| Crystal | Symmetry | Case | Method | Remark | Result | expt. |
|---|---|---|---|---|---|---|
| reaction Rh(acac)(CO)2(g) + 1/2 [AlCl3]2(g) + 2 H2(g) → RhAl(s) + CH3CCC(CH3)O(g) + 2 CO(g) + 3 HCl(g) + H2O(g) | - | acac: acetylacetonate | rev-vdW-DF2 | this method missed its lab check, putting depositions too far uphill | electronic reaction energy 4.73 eV; reaction free energy with each gas at 1 bar (200 °C) 1.88 eV; reaction free energy with each gas at 1 bar (300 °C) 1.31 eV; reaction free energy with each gas at 1 bar (400 °C) 0.75 eV | - |
| SiC | F-43m | recoiling C atom, bonded to 4 Si, 184-atom cell at 0 K, kicked along [0.32 -0.48 1], 26° from pointing at a bonded neighbour, on a line that passes 0.8 Å from the Si atom 1.7 Å ahead, one trajectory after a recoil of 39.1 eV | RPBE on r²SCAN geometries | not checked against measurements | potential energy over the perfect crystal's (at the trajectory's highest frame) 27.40 eV | - |
| rutile GeO2 | P42/mnm | - | HSE06 on r²SCAN+rVV10 geometries | - | calculated band gap 3.77 eV | band gap = 4.68 eV (rutile) |
| freestanding (001)-oriented monoclinic HfO2 (P21/c) thin film with a thickness of 6 cation layers | - | 2×1 cell, bare, doped with 1 Al for Hf and 1 interstitial H per 53 Å² cell, dopants in the outermost cation layer | r²SCAN+rVV10 | not checked against measurements | solution energy (taking up corundum and H2O and giving off monoclinic HfO2) -1.438 eV per Al; change on doping in the vacuum-level step (face near the dopants minus far face) -0.07 eV | - |
| SiO2 on Si(110) | - | Si atom (bonded to 2 O at 1.64 to 1.68 Å and 2 Si at 2.35 to 2.37 Å; 2.4 Å from the defect's centre; 0.9 Å into the Si from the interface) at a Si vacancy (charge 0; 1.0 Å into the Si from the interface) in a stack | HSE | one small model of the interface; atoms move off their sites | intrinsic-atomic-orbital (IAO) charge of Si (ground state) 0.99 e | - |
| gaseous MoO2(OiPr)⁺ | - | singlet, cation of: isopropoxodioxomolybdenum | ωB97X-D3(BJ) | - | Hirshfeld charge on the Mo atom 1.31 e; Hirshfeld charge on each lone O on the central Mo -0.23 e; Hirshfeld charge on the isopropoxo ligand 0.16 e | - |
| gas-phase ion-pair formation e⁻ + HfPhCl3 → HfCl3⁺ + Ph⁻ + e⁻ | - | - | r²SCAN-D4//ωB97X-D3(BJ) | not checked against measurements | thermochemical threshold energy at 0 K 10.55 eV | - |
| Cu | Fm-3m | Be on Cu's site at the intrinsic stacking fault on (111) | r²SCAN | - | distance from Be to its nearest atom (on the site nearest the fault plane) 2.495 Å; Bader charge of Be (far from the fault) 1.26 e; distance from Be to its nearest atom (far from the fault) 2.492 Å; relaxation volume (far from the fault) -2.8 Å³ | - |